Calculated properties

| compound | space group | case | theory | remark | result |
|---|---|---|---|---|---|
| gaseous CH2SiMe3 | - | name: trimethylsilylmethyl radical | ωB97M-V//ωB97X-D3(BJ) | - | energy change of the cation on relaxation from the neutral geometry (with rearrangement) -2.42 eV; energy of the optimised anion relative to the vertically formed anion -0.28 eV |
| gaseous SiClI3 | - | name: chlorotriiodosilane | binary-encounter-Bethe (BEB) theory on Hartree-Fock orbitals with an ωB97M-V threshold | not checked against measurements | electron-impact ionization rate constant (Maxwellian EEDF, T$_e$ = 2 eV) 7.9e-16 m³/s; electron-impact ionization rate constant (Maxwellian EEDF, T$_e$ = 3 eV) 6.2e-15 m³/s; electron-impact ionization rate constant (Maxwellian EEDF, T$_e$ = 5 eV) 3.7e-14 m³/s; electron-impact ionization rate constant (Maxwellian EEDF, T$_e$ = 10 eV) 1.7e-13 m³/s |
| substitutional F at a lattice site 4.0 Å below the ferromagnetic Ni(111) surface | - | - | r2SCAN+rVV10 on rescaled rev-vdW-DF2 geometries | the same calculation in rev-vdW-DF2 missed its lab check on pure metals | energy to replace nickel with fluorine, using ferromagnetic solid nickel and gas-phase HF minus ½ H$_2$ as reservoirs 3.05 eV |
| H-precovered Si$_{0.5}$Ge$_{0.5}$(001)-(2×1), reaction site excepted, under −2.0% epitaxial strain to match Si | - | reaction Ge2H6(g) → GeH3* + GeH3* (dissociative adsorption; GeH3 goes to the Si atom and GeH3 to the Ge atom) at the two atoms of one dimer (bare Si and bare Ge), 2.36 nm² cell | HSE06-D3(BJ)//r2SCAN+rVV10 | r2SCAN+rVV10 missed its lab check on barriers; a lower path may exist; one random arrangement of the alloy | activation energy from the adsorbed state 0.90 eV; E$_{TS}$ − E(separated reactants) 0.07 eV; E$_a$,overall (largest energy increase from any state to a later one) 0.90 eV |
| uncovered (0001) face of ruthenium | - | C atom (bonded to 3 H and C) of intact adsorbed MeCHO, coverage 0.99 per nm² | r2SCAN+rVV10 | at best metastable, as a reacted form is lower | shortest C–H bond length 1.09 angstrom; C-H bond length (max) 1.10 angstrom; length of the C–C bond 1.51 angstrom; height above the topmost non-hydrogen atom of the adsorbate-free surface 3.0 angstrom |
| underdense amorphous InGaZnO$_4$ of density 4.75 g/cm³ | - | O atom (of a hydroxyl; neighbours Zn at 2.00 Å (which has 4 O), Ga at 2.17 Å (5 O), In at 2.17 Å (5 O); H at 0.977 Å; 0.98 Å from the defect) at interstitial H (charge -1; as a hydroxyl; nearest metals Zn at 2.3 Å, In at 2.6 Å, In at 2.7 Å, In at 2.8 Å and Ga at 2.9 Å) | HSE06 on r2SCAN geometries | such values missed their lab check; a learned potential made the glass; metals trap two of the electrons, and in HSE06 such forms are almost never as stable as charge +1; includes a lasting rearrangement of the glass | ¹⁷O C_Q -6.28 MHz; electric field gradient asymmetry parameter 0.32 |
| amorphous HfO$_2$ bearing 6.7 OH groups per square nanometer | - | C atom (bonded to 3 H and C) of intact adsorbed acetic acid, coverage 0.84 per nm² | PBEsol ΔSCF on r2SCAN+rVV10 geometries | not checked against measurements; one small patch, and a learned potential made the glass | ΔE$_B$(C 1s) relative to C coordinated by 3 H and one C in AcOH gas -0.97 eV |
| N on O's site in amorphous In-Ga-Zn oxide (In:Ga:Zn = 1:2:1) | - | at an O site originally bonded to Ga at 1.88 Å, Ga at 1.93 Å, Ga at 1.98 Å, Fermi level at the conduction band minimum, against ½N2 and ½O2 | DFT (r2SCAN) | a learned potential made the glass; not checked against measurements, and a related check on crystals missed; one site in one model; includes a lasting rearrangement of the glass | energy of formation for charge state -1 3.69 eV |
| BCl$_2$ adsorbed on the α-cristobalite SiO$_2$ (101) surface (4.9 single silanols nm⁻²) | - | coverage 0.61 per nm², reacted: split into BOHCl (with OH from the surface, unbound) and Cl (on Si), 1 B-Cl bond opened | r2SCAN+rVV10 | this method missed its lab check; other products may be lower | energy of reactive adsorption from the gas phase, negative for exothermic adsorption -0.87 eV |
| zinc-blende GaAs | F-43m | Ti on Ga's site, in its lowest form at each charge | hybrid DFT (HSE06) | - | diagonal component of the isotropic elastic dipole tensor, P$_{11}$ = P$_{22}$ = P$_{33}$ (charge state -1, E$_F$ at VBM, positive for lattice expansion) 3.6 eV |
| Co(CH3C(CH2)CH3)Cl adsorbed on Al/Co-terminated CoAl(110) | - | - | optB88-vdW//rev-vdW-DF2 | the same calculation in rev-vdW-DF2 missed its lab check | formation energy taking Co(s), CH$_4$(g), HCl(g) and H$_2$(g) as the reference states 1.69 eV |
| amorphous In-Ga-Zn-O (In:Ga:Zn = 5:1:6) | - | Ga atom (bonded to 4 O at 1.83 to 1.91 Å), defect-free, quenched sample 1 | HSE06 on r2SCAN geometries | such values missed their lab check; a learned potential made the glass | quadrupole interaction constant C_Q of the ⁷¹Ga nucleus 19.2 MHz |
| substitutional Pt at the Ir site 3.5 Å below the Si-terminated IrSi(011) surface | - | axes b < a < c | r2SCAN+rVV10 on rescaled rev-vdW-DF2 geometries | the same calculation in rev-vdW-DF2 missed its lab check on pure metals | energy to replace one iridium atom with platinum using the elemental solids as reservoirs -0.27 eV |
| amorphous In-Ga-Zn oxide (In:Ga:Zn = 1:1:2) | - | In atom (neighbours O at 2.07, 2.16, 2.17, 2.26 and 2.26 Å; nearest metal Ga at 2.91 Å; 3.69 Å from the defect) at an O vacancy holding one H (charge 0; as H on metal; the missing O was bonded to 1 In and 2 Zn; nearest metals Zn at 1.8 Å, Zn at 2.2 Å, Zn at 2.8 Å, In at 3.0 Å and Zn at 3.3 Å) | LAK on r2SCAN geometries | a learned potential made the glass; it may ionize in a larger cell; this form is never the stable one in HSE06 | integrated s spin density within the atom's PAW sphere 0.033 electrons; p-orbital spin population in the atom's PAW sphere 0.027 electrons; on-site d spin population (PAW sphere) 0.009 electrons |
| ruthenium aluminide (RuAl) | Pm$\bar{3}$m, #221 | Mo-for-Al substitution | LAK + defect scattering theory | not checked against measurements | residual resistivity per atomic percent in the dilute limit 4.97 μΩ cm per at.% |
| amorphous Al2O3 with 7.2 OH per nm² | - | W(CO)6 adsorbed on a full inhibitor layer of (dimethylamino)trimethylsilane (bound by SiMe3(NMe2) + H* → SiC3H9* + C2H7N; 2.7 per nm²), 1.11 nm² cell, gas at 10 Pa | transition-state theory on rev-vdW-DF2//r2SCAN+rVV10 | not checked against measurements; one patch of a glass that a learned potential made; the slab has a lower form; with estimated vibrations | log10(θ) at adsorption-desorption equilibrium for the intact molecule, 250 °C, reactions ignored -8.3 |
| gaseous CoF | - | - | ωB97M(2)//PBE0-D3(BJ) | - | energy of the quintet relative to the triplet 25.0 kJ/mol |
| amorphous In-Ga-Zn-O (In:Ga:Zn = 1:1:4) | - | Zn atom (bonded to 4 O; 2.87 Å from the defect) at interstitial H (charge -1; as H on metal; nearest metals Zn at 1.6 Å, Zn at 1.7 Å, Zn at 2.9 Å, Ga at 3.2 Å and In at 3.5 Å) | LAK on r2SCAN geometries | such values missed their lab check; a learned potential made the glass; usually not the lowest form at this charge; includes a lasting rearrangement of the glass | ⁶⁷Zn quadrupolar coupling constant C_Q -34.5 MHz |
| free-standing ($\bar{1}$11) slab of monoclinic (P21/c) ZrO$_2$ with 6 cation layers | - | bare, doped with 2 La for Zr and 1 O vacancy per 44 Å² cell, dopants in the second cation layer | LDA on r2SCAN+rVV10 geometries | not checked against measurements | La doping energy ΔE with uptake of La$_2$O$_3$ (hexagonal) and release of ZrO$_2$ (monoclinic) 0.422 eV per La; change in vacuum-level discontinuity on dopant incorporation (surface near the dopants minus remote surface) -0.67 eV |
| gas-phase dissociative ionization e⁻ + InMe(SiH3) → In(SiH3)⁺ + CH3 + 2 e⁻ | - | - | ωB97M-V//ωB97X-D3(BJ) | not checked against measurements | E$_{th}$ (thermochemical, 0 K) 8.46 eV |
| gas-phase ion-pair dissociation e⁻ + V(O)H$_3$ → VH$_3$⁺ (rearranged) + O⁻ + e⁻ | - | - | r2SCAN-D4//ωB97X-D3(BJ) | not checked against measurements | E$_{th}$ (thermochemical, 0 K) 12.18 eV |
| body-centered cubic niobium | - | defect pair of substitutional Re and a single vacancy, in the lowest form on its migration path | DFT (r2SCAN) | the same calculation in PBEsol missed its lab check | V$_{rel}$ -11.7 Å^3 |
| LaPd | Cmcm | (010) top surface, current along [100], single crystal with fully diffuse surfaces | r2SCAN + a Boltzmann size-effect model | not checked against measurements; its bulk resistivity comes from a calculation that missed its lab check | 295 K resistivity of a square nanowire, 5 nm × 5 nm cross-section 42.2 micro-ohm cm; 295 K resistivity of a square nanowire, 10 nm × 10 nm cross-section 32.4 micro-ohm cm; 295 K resistivity of a square nanowire, 20 nm × 20 nm cross-section 27.7 micro-ohm cm |
| HfO$_2$:Mn (Pca2₁, 9.38% cation-site substitution, 4.69% of O sites vacant for charge balance) | - | stress-free, one quasi-random Hf29Mn3O61 cell | DFT-PBEsol | the polar phase is strongly distorted; linear only in small fields | average low-frequency dielectric constant at constant strain 30.0; ε$_{11}$^S (static, a = long axis) 23.2; static dielectric tensor component ε$_{22}$ at constant strain 27.0; κ along the polar axis c (static, fixed strain) 39.9 |
| reaction N2H4* → 2 NH2* on Mo(110) precovered with 1.7 PhEt per nm² | - | 1.75 nm² cell, PhEt: ethylbenzene | harmonic transition-state theory on RPBE//rev-vdW-DF2 | the search may have missed a lower arrangement of the layer | log10(k$_f$/s⁻¹) at 200 °C 11.5; log10(k$_f$/s⁻¹) at 300 °C 11.8; log10(k$_f$/s⁻¹) at 400 °C 12.1; log10 of the reverse rate constant in s⁻¹ at 300 °C, per site at unit coverages -12.1 |
| oxygen vacancy in amorphous indium–zinc oxide (In:Zn atomic ratio 1:2) | - | mean over samples | hybrid DFT (HSE06) | a learned potential made the glass; not checked against measurements | long-range diffusion barrier relative to the most stable site, q = +2 1.23 eV |
| the reaction TaCl4* → TaCl3* + Cl* on Al-terminated Al3Ta(110) | - | - | harmonic transition-state theory on optB88-vdW//rev-vdW-DF2 | the same calculation in rev-vdW-DF2 missed its lab check on barriers; the program warned about an electronic state | log10(k$_f$/s⁻¹) at 200 °C 7.6; log10(k$_f$/s⁻¹) at 300 °C 8.6; log10(k$_f$/s⁻¹) at 400 °C 9.3 |
| thermal NiAl ALD (substrate: Al/Ni-terminated NiAl(110), first pulse: CpNi(NO), second pulse: Al(C$_2$H$_5$)$_3$) | - | doses: 10 Pa for 2 s then 100 Pa for 10 s, with 5 s purges | a mean-field microkinetic model on rev-vdW-DF2 (worse than guessing on published processes) | this model missed its lab check; the model has no sink for the precursor's carbon, so any that stays limits growth; no growth of NiAl, with solid Al2O3 favoured; that may be false, as this functional puts deposition too far uphill; not yet steady | net per-cycle Al growth at 400 °C 0.20 atoms/nm²; net per-cycle Ni growth at 400 °C 0.00 atoms/nm² |
| gaseous CrOBr2 | - | name: dibromooxochromium | ωB97X-D3(BJ) | - | Cr partial atomic charge (Hirshfeld) 0.62 e; O partial atomic charge (Hirshfeld) -0.24 e; charge on each bromine atom by Hirshfeld partitioning -0.19 e; Hirshfeld spin density on Cr 2.15; Hirshfeld spin density on O -0.24; Hirshfeld spin on each Br 0.04 |
| amorphous-phase Si$_4$O$_5$N$_2$ | - | one NH3 molecule, at one cell's bottleneck, in a ring of 7 Si, 2 N and 5 O atoms, centred 1.79 Å from the nearest atom of the undisturbed glass, closest contact N to Si 1.80 Å, at the transition state | r2SCAN+rVV10 | a learned potential made the glass; bonds of the glass change | highest harmonic frequency from the guest-only partial Hessian 3540 cm-1; rigid-host harmonic frequency ω of guest mode 2 (in descending order of frequency) 3480 cm-1; 3rd highest harmonic vibrational wavenumber of the guest in the rigid glass 3400 cm-1; guest harm. vib. freq. (4th highest, glass fixed) 1590 cm-1; guest harm. vib. freq. (5th highest, glass fixed) 1520 cm-1; guest harm. vib. freq. (6th highest, glass fixed) 1410 cm-1 |
| monolayer H-MoTe2 on a polar monolayer of α-In2Se3 | - | 2×2 on √3×√3 cells, rotated by 30°, the polar layer strained to fit, as the polar layer's dipole switches from away from H-MoTe2 to toward it | r2SCAN+rVV10 | not checked against measurements; rough, as the gap is nearly or fully closed | change in areal energy density 1.36 meV/Å^2; change in the valence band offset (H-MoTe2's edge minus the polar layer's) -1.011 eV; change in the conduction band offset (H-MoTe2's edge minus the polar layer's) -0.935 eV; change in the mean electrostatic potential at H-MoTe2's atoms relative to the polar layer's 0.955 V |
| Ge | Fd-3m | coherent twin boundary on (111), under 2% compressive biaxial strain in the plane, repeated every 36 Å | DFT (r2SCAN) | not checked against measurements | computed reference band gap, defect-free bulk 0.351 eV |